Simulation summary

When hexagonal CaNi2Zn3 (P6/mmm, hexagonal) is calculated with r2SCAN meta-GGA, the net magnetic moment μ is 0.0 Bohr magnetons per atom.
We ran r²SCAN+rVV10 on monoclinic UCuSb2 (P21/m, monoclinic) (remark: the magnetic order is undecided) and found that its net magnetic moment μ is 0.7 Bohr magnetons per atom.
We ran r2SCAN meta-GGA on tetragonal ordered GaSb0.75As0.25 (I-42m, tetragonal) and found that its net magnetic moment μ is 0.0 Bohr magnetons per atom.
When cubic ordered Mg0.75Zn0.25Se (P-43m, cubic) is calculated with r2SCAN meta-GGA, the net magnetic moment μ is 0.0 Bohr magnetons per atom.
When tetragonal La5HgTe4 (I4/m, tetragonal) is calculated with r²SCAN+rVV10, the net magnetic moment μ is 0.0 Bohr magnetons per atom.
When orthorhombic BiPd3O6 (Cmmm, orthorhombic) is calculated with r2SCAN meta-GGA, the net magnetic moment μ is 0.0 Bohr magnetons per atom.
When rhombohedral AsTe7S16 (R-3m, rhombohedral) is calculated with HSE06+D3, the net magnetic moment μ is 0.0 Bohr magnetons per atom.
When trigonal ordered HgSe0.8S0.2 (P3m1, trigonal) is calculated with r²SCAN+rVV10, the net magnetic moment μ is 0.0 Bohr magnetons per atom.
We ran r2SCAN meta-GGA on tetragonal Ta5Ge3 (I4/mcm, tetragonal) and found that its net magnetic moment μ is 0.0 Bohr magnetons per atom.
When Sr16Y7Bi8SiO48 (P1) is calculated with r²SCANh (remark: the magnetic order is undecided), the net magnetic moment μ is 0.0 Bohr magnetons per atom.
When orthorhombic FeUO4 (Pca21, orthorhombic) is calculated with r²SCAN+U, the net magnetic moment μ is 0.0 Bohr magnetons per atom.
We ran r2SCAN meta-GGA on tetragonal RuCuZn2 (P4/mmm, tetragonal) and found that its net magnetic moment μ is 0.0 Bohr magnetons per atom.
When Ag8Cd15Al8TaO32 (I-4) is calculated with r2SCAN meta-GGA, the net magnetic moment μ is 0.0 Bohr magnetons per atom.
We ran r²SCAN+rVV10 on TiS5 (Cmcm) and found that its net magnetic moment μ is 0.0 Bohr magnetons per atom.
When Ti2Ga3Al (Cmmm) is calculated with r2SCAN meta-GGA, the net magnetic moment μ is 0.0 Bohr magnetons per atom.
When hexagonal Te2Se (P63mc, hexagonal) is calculated with r²SCAN+D4, the net magnetic moment μ is 0.0 Bohr magnetons per atom.
We ran r2SCAN meta-GGA on tetragonal RbK3Li12Si4O16 (I4/m, tetragonal) and found that its net magnetic moment μ is 0.0 Bohr magnetons per atom.
When rhombohedral Hg3TiO2F6 (R-3m, rhombohedral) is calculated with HSE06+D3, the net magnetic moment μ is 0.0 Bohr magnetons per atom.
We ran r2SCAN meta-GGA on GdNiC2 (Amm2) and found that its net magnetic moment μ is 0.0 Bohr magnetons per atom.
We ran r2SCAN meta-GGA on TaBeGa (Imma) and found that its net magnetic moment μ is 0.0 Bohr magnetons per atom.
When orthorhombic ZnNiGeO4 (Imma, orthorhombic) is calculated with r²SCAN+U, the net magnetic moment μ is 0.0 Bohr magnetons per atom.
When tetragonal KAu2Cd4 (P42/mnm, tetragonal) is calculated with r2SCAN meta-GGA, the net magnetic moment μ is 0.0 Bohr magnetons per atom.
When Ag16BiGa7B8S32 (I-4) is calculated with HSE06 hybrid DFT, the net magnetic moment μ is 0.0 Bohr magnetons per atom.
We ran r²SCANh on triclinic Bi7In8GaO24 (P1, triclinic) and found that its net magnetic moment μ is 0.0 Bohr magnetons per atom.
When rhombohedral Mg24Zn8Te31S (R3m, rhombohedral) is calculated with HSEsol, the net magnetic moment μ is 0.0 Bohr magnetons per atom.
When cubic Ga4BiAs3 (P-43m, cubic) is calculated with r²SCAN+rVV10, the net magnetic moment μ is 0.0 Bohr magnetons per atom.
We ran r2SCAN meta-GGA on monoclinic Lu4Ni2PbGe4 (C2/m, monoclinic) and found that its net magnetic moment μ is 0.0 Bohr magnetons per atom.
When tetragonal La4As3Se (I4/mmm, tetragonal) is calculated with r²SCAN+rVV10, the net magnetic moment μ is 0.0 Bohr magnetons per atom.
When triclinic Cd8Zn3AuTe12 (P1, triclinic) is calculated with r²SCAN+rVV10, the net magnetic moment μ is 0.0 Bohr magnetons per atom.
We ran DFT (PBEsol) on orthorhombic Ni3Si2 (Cmcm, orthorhombic) and found that its net magnetic moment μ is 0.0 Bohr magnetons per atom.
We ran HSE06 hybrid DFT on orthorhombic ordered Mg0.75Hg0.25O (Pmn21, orthorhombic) and found that its net magnetic moment μ is 0.0 Bohr magnetons per atom.
We ran B3LYP on monoclinic Ga32O47Te (C2, monoclinic) and found that its net magnetic moment μ is 0.0 Bohr magnetons per atom.